[LAK on r²SCAN geometries] amorphous 2:1:3 indium-gallium-zinc oxide, 24 In atoms, defect-free, quenched sample 7 (remark: such values missed their lab check, which had only other elements; a learned potential made the glass): mean size of the quadrupole coupling C_Q of ¹¹⁵In (over all) = 205 MHz, mean size of the quadrupole coupling C_Q of ¹¹⁵In (over the 13 bonded to 5 O) = 222 MHz, mean size of the quadrupole coupling C_Q of ¹¹⁵In (over the 11 bonded to 6 O) = 185 MHz
[PW6B95-D3(BJ)//ωB97X-D3(BJ)] intermediate of the gas-phase oxidative addition Ir(acac) + CH4 → IrH(acac)(CH3), singlet, with both the old and the new bonds; acac: acetylacetonate (remark: not checked against measurements): enthalpy at 298 K relative to the separated reactants = -71.6 kJ/mol
[rev-vdW-DF2] surface reaction Co(CH2CHCH2)(CO)3* → Co(CH2CHCH)(CO)3* + H* on CoSi (100), Co/Si-terminated, carrying 15.4 H per nm² beforehand, 1.56 nm² cell: C-H distance in the transition state (breaking bond) = 1.47 Å, magnitude of the transition state's imaginary frequency (rigid slab) = 527 cm-1, net Bader charge on the adsorbate in the transition state = -0.63 e, zero-point correction to the forward barrier = -0.12 eV
[r²SCAN+rVV10//rev-vdW-DF2] the reaction CH3CH2OH* → CH3CHOH* + H* on Rh(111) precovered with 1.3 hfac per nm², 1.57 nm² cell, hfac: hexafluoroacetylacetonate (remark: the same calculation in rev-vdW-DF2 missed its lab check on clean surfaces' barriers; any barrier to entering the layer is left out; the slab's lower magnetic state isn't used): energy of the transition state relative to the gas-phase reactant = -0.63 eV
[r²SCAN] a-SiO2 of ordinary density, built by bond switching, containing one interstitial Ni atom, charge +1, mean over cells' lowest sites (remark: the glass is a bond-switching model): Bader charge of Ni = 0.77 e, net spin moment = 1 μB
[r²SCAN] SnO2(101) surface (P42/mnm, tetragonal), rutile-type structure, 15.9 Å slab, relaxed in the 1×1 cell, cut between atomic planes 1.03 Å apart, with O outermost on both sides (remark: may be a surface state): depth of the highest filled level below the vacuum level = 7.50 eV
[r²SCAN+rVV10] bare Ru(0001), band of the skeletal bend at CH bonded to two C and Ru (mixed with the antisymmetric Ru-C stretch of CH bonded to two C and Ru; the 3rd highest in wavenumber of 4 such; 2 modes per cell) at the reacting site after the step RuCp2 → C10H9Ru* + H* (RuCp2 dissociates at a C-H bond of a ring), 1.0 nm² cell (remark: such values missed their lab check in r2SCAN+rVV10; the product may have lower forms): harmonic wavenumber (intensity-weighted mean) = 608 cm-1, harmonic wavenumber with D in place of H = 546 cm-1
[rev-vdW-DF2] bare tetragonal SrTiO3(001), TiO2-ended, ordered monolayer of the amine C10H6F17N (R-NH2 → RNH2*, R = 1H,1H,2H,2H-perfluorodecyl), 2.2 molecules per nm², 2 per cell (remark: not checked against measurements): reaction energy per molecule (from the uncoated surface and the gas, negative if favourable) = -1.95 eV, reaction energy per area (from the uncoated surface and the gas, negative if favourable) = -4.3 eV/nm²
[r²SCAN+rVV10//rev-vdW-DF2] CH3CH(CH3)NCHCH3 adsorbed on Al-terminated NiAl(100) (remark: the same calculation in rev-vdW-DF2 missed its lab check on binding energies): harmonic free energy of adsorption at 10 Pa (200 °C) = -1.17 eV, harmonic free energy of adsorption at 10 Pa (300 °C) = -0.87 eV, harmonic free energy of adsorption at 10 Pa (400 °C) = -0.58 eV
[r²SCAN+rVV10] a 2-atom Mn cluster on bare C54-TiSi2(001) (remark: the thin slab distorts; the surface is metastable, as it has a lower form; this method missed its lab check; reactions weren't searched for, so a lower one may exist): energy of a form that breaks surface bonds, relative to the lowest intact form = -1.45 eV
[r²SCAN] α-Al2O3 (R-3c), Cu on Al's site, net spin 1 μB at charge +1 and 2 μB at charge 0 (remark: such values missed their lab check): effective phonon energy (charge +1, along the +1/0 configuration coordinate) = 57 meV, relaxation energy (charge 0, from the geometry of charge +1) = 0.78 eV, Huang Rhys factor (charge 0, from the geometry of charge +1) = 9.5, effective phonon energy (charge 0, along the +1/0 configuration coordinate) = 65 meV, emission width at 0 K (electron capture at charge +1) = 0.63 eV
[r²SCAN on r²SCAN+rVV10 geometries] clean monoclinic ZrO2(001) surface, surface O atom (bonded to H and 2 Zr; donating an H bond to O; 0.1 Å above the adsorbate-free surface's top heavy atom) beside reacted acetylacetone (enol) (split into C5H7O2 (on Zr) and H (on O)), coverage 0.93 per nm² (remark: the surface is metastable, as it has a lower form; other products may be lower): Bader charge of O (ground state) = -1.40 e, Bader charge of O (with the core hole, counting its charge) = -0.85 e
[HSE06-D3(BJ)//r²SCAN+rVV10 with a ωB97M-V cluster correction] α-cristobalite SiO2(101) with 4.9 single silanols per nm², reaction O-SiH2(NHtBu)* + MeOH → O-SiH2(OMe)* + tBuNH2 (co-reactant's ligand exchange; following O-H* + SiH2(NHtBu)2 → O-SiH2(NHtBu)* + tBuNH2; the grafted Si is bonded to one O of the surface), 1.63 nm² cell (remark: not checked against measurements; the by-product is still bonded): reaction energy (from the separated reactants to the adsorbed products, before desorption) = -0.32 eV, desorption energy of the gaseous product = 0.19 eV
[HSE06 on r²SCAN geometries] amorphous indium-gallium oxide (3:1 In:Ga), Ga atom (bonded to 4 O; 3.72 Å from the defect) at an O vacancy holding one H (charge +1; as H on metal; the missing O was bonded to 3 In and 1 Ga; nearest metals In at 2.0 Å, In at 2.1 Å, Ga at 2.1 Å, In at 2.7 Å and Ga at 3.7 Å) (remark: such values missed their lab check; a learned potential made the glass; the sign means little, as η is near 1): quadrupole coupling C_Q of ⁷¹Ga = 23.6 MHz
[r²SCAN] amorphous 1:3:6 indium-gallium-zinc oxide, O atom (bonded to 4 Zn; 3.60 Å from the defect) at an O vacancy (charge +2; the missing O was bonded to 1 Ga and 3 Zn; nearest metals Zn at 2.0 Å, Zn at 2.1 Å, Zn at 2.1 Å, Ga at 2.5 Å and Zn at 3.2 Å) (remark: such values missed their lab check; a learned potential made the glass; the sign means little, as η is near 1): quadrupole coupling C_Q of ¹⁷O = -1.87 MHz, field-gradient asymmetry η = 0.97
[LC-ωPBE] Ge DB with Ge_2O backbonding near the Al2O3/Ge(001) interface, 0.9 Å into the Ge from interface 1, the upper (001) face of Ge against Al2O3, total charge 0, reaction: Ge• + HF → Ge-F + H (remark: one path at one site in one model; the released atom ends up bonded, not free; the products have a lower arrangement; not checked against measurements): reverse barrier = 1.24 eV